First-principles data

r2SCAN run on NiPd3Si4 (P21/m) finished: shear modulus = 70.1 GPa, Young's modulus = 184 GPa, Poisson ratio = 0.32, density = 7.22 g/cm³, hydrostatic bulk modulus = 167 GPa, universal anisotropy index = 1.2
r2SCAN run on ZrNb6Sn6 (P6/mmm, No. 191) finished: unscreened plasma energy of free electrons = 2.80 eV, least unscreened plasma energy over polarisations = 2.60 eV, lowest plasmon = 17.27 eV, sunlight absorbed by an opaque piece = 44 %, daylight through a 10 nm film = 24 %, width of hyperbolic range = 0.00 eV
r2SCAN+rVV10 run on C6H16N6NiS2 (P-1) finished: bulk over shear modulus = 1.84, longitudinal sound speed = 3.97 km/s, transverse sound speed = 2.23 km/s, mean sound speed = 2.48 km/s, Debye temperature = 354 K, minimum lattice thermal conductivity = 1.1 W/(m K)
r2SCAN+rVV10 run on BaIrBi2 (Cmcm, No. 63) finished: states at Fermi level with spin-orbit coupling = 0.51 per eV per atom
r2SCAN run on Gd5Y3O12 (I212121, No. 24) finished: effective density of valence states at 300 K = 4.9e+20 per cm³, distance to the next valence band of its spin = 0.00 eV, distance to the valence top of the other spin = 0.03 eV
r2SCAN shifted to the HSE06 gap run on GdHfF7 (P21, No. 4) finished: refractive index at 589 nm (at 10° from a) = 1.46, refractive index at 589 nm (along b) = 1.46, refractive index at 589 nm (nearly perpendicular to the ab plane) = 1.47
r2SCAN shifted to the HSE06 gap run on Mg5NpN5 (C2/m, No. 12) finished: refractive index at long wavelengths = 2.82, electronic permittivity = 7.93, refractive index at 589 nm = 2.67, birefringence at long wavelengths = 0.225, birefringence at 589 nm = 0.372, onset of direct absorption at 1 per μm = 1.37 eV
r2SCAN run on CuMgF6 (R-3, No. 148) finished: nearest neighbours (Cu–F) = 1.82 Å, nearest neighbours (Mg–F) = 1.99 Å
r2SCAN run on Ti5WPd4 (P4/mmm, No. 123) finished: bulk modulus = 163 GPa
r2SCAN+rVV10 run on TcCl2F5 (P-1, No. 2) finished: energy above hull = 31 meV/atom, cohesive energy = 3.43 eV/atom, density = 2.92 g/cm³
r2SCAN run on Th2Ni4ZnSi3 (P-4m2) finished: plasma frequency = 3.30 eV, rms Fermi velocity = 3.16 ×10⁵ m/s, resistivity times mean free path = 16.2 ×10⁻¹⁶ Ω m², lowest plasma frequency = 2.36 eV, highest plasma frequency = 3.69 eV, resistivity times mean free path along best axis = 13.3 ×10⁻¹⁶ Ω m²
r2SCAN+rVV10 run on RbZnSbTe3 (Cmcm), 121Sb Mössbauer spectrum finished: isomer shift against InSb (Sb) = -6.60 mm/s, quadrupole coupling (Sb) = -1.39 mm/s, field gradient Vzz (Sb) = 3.18 ×10²¹ V/m², field gradient's asymmetry (Sb) = 0.07
r2SCAN run on Cd6GeO8 (Fm-3m, No. 225) finished: nearest neighbours (Ge–O) = 1.94 Å, nearest neighbours (Cd–O) = 2.32 Å
r2SCAN run on Ba8Sr2Zn (Immm) finished: magnetisation = 0.013 T, spin polarisation at Fermi level = 7 %
r2SCAN+rVV10 run on C18H20Cl6N2O2Pt (P-1, No. 2) finished: energy of formation = -0.30 eV/atom
r2SCAN run on barium calcium tungsten oxide (C2/m, No. 12) finished: mean electron mass = 0.90 m_e
r2SCAN run on NdNiC2 (Amm2, No. 38) finished: resistivity times mean free path along worst axis = 36.2 ×10⁻¹⁶ Ω m²
r2SCAN run on Ti2MnPdPt2Al2 (P-4m2) finished: electrons per atom (filled shells, Ti 3d) = 2.8, band centre from the Fermi level (filled shells, Ti 3d) = -2.52 eV, electrons per atom (filled shells, Mn 3d) = 5.8, band centre from the Fermi level (filled shells, Mn 3d) = -2.32 eV, electrons per atom (filled shells, Pd 4d) = 9.3, band centre from the Fermi level (filled shells, Pd 4d) = -3.86 eV
r2SCAN+rVV10 run on C34H30N2NiO12 (P-1, No. 2) finished: elastic constant (C24) = -6.4 GPa, elastic constant (C25) = 1.8 GPa, elastic constant (C26) = 6.1 GPa, elastic constant (C34) = -8.7 GPa, elastic constant (C35) = 7.9 GPa, elastic constant (C36) = -4.2 GPa
r2SCAN run on BaYSi4 (Pbam, No. 55) finished: states at the Fermi level = 0.41 per eV per atom
r2SCAN run on La2Rh4GaSi3 (P-4m2, No. 115) finished: absorption of a small sphere in water (400 to 700 nm) = 19 μm²/μm³, absorption of a small sphere in water (700 to 1350 nm) = 6.0 μm²/μm³
r2SCAN run on Sc6PtAs2 (P-62m, No. 189) finished: net moment = 0.52 μB/atom
r2SCAN run on AgCu2F4 (C2/c) finished: bulk over shear modulus = 5.60, longitudinal sound speed = 3.54 km/s, transverse sound speed = 1.35 km/s, mean sound speed = 1.53 km/s, Debye temperature = 196 K, minimum lattice thermal conductivity = 0.64 W/(m K)
r2SCAN+U run on CsNp(SO4)2 (P21/c, No. 14) finished: site moments (Np) = 3.56 μB